crystal	symmetry	system	theory	remark	formation energy E<sub>f</sub> [eV]
In<sub>2</sub>TeSe	R-3m, rhombohedral	point defect Se<sub>Te</sub><sup>×</sup>, 28-atom cell, chemical potentials of the pure elements	DFT-LDA	doubtful: it includes the strain energy of another functional's geometry	-0.2
Zn<sub>2</sub>Pb<sub>3</sub>S<sub>2</sub>Te<sub>3</sub>	Cm, monoclinic	point defect V<sub>Te</sub><sup>×</sup> (site 2 of 3), 30-atom cell, chemical potentials of the pure elements	DFT-LDA	doubtful: it includes the strain energy of another functional's geometry	1.8
PdBiSe	P3m1	neutral N interstitial, 27-atom cell, from the pure elements	r2SCAN meta-GGA	-	1.9
Ca2PtAl3	P63/mmc	neutral B interstitial, 36-atom cell, from the pure elements	r2SCAN+SOC	-	1.6
SnGeSe4	Pc	neutral Se vacancy (site 3 of 4), 36-atom cell, from the pure elements	MS-B86bl	doubtful: it includes the strain energy of another functional's geometry	1.0
Li<sub>2</sub>RbCsSe<sub>2</sub>	P4mm, tetragonal	point defect V<sub>Cs</sub><sup>×</sup>, 48-atom cell, chemical potentials of the pure elements	DFT (PBEsol)	-	2.6
Al<sub>2</sub>Y<sub>6</sub>N	Fm-3m, cubic	point defect H<sub>i</sub><sup>×</sup>, 36-atom cell, chemical potentials of the pure elements	DFT-LDA	doubtful: it includes the strain energy of another functional's geometry	-1.2
Al<sub>3</sub>CuLa<sub>3</sub>Si<sub>2</sub>	P31m, trigonal	point defect Cu<sub>i</sub><sup>×</sup>, 27-atom cell, chemical potentials of the pure elements	HSE06 hybrid DFT	doubtful: it includes the strain energy of another functional's geometry	1.6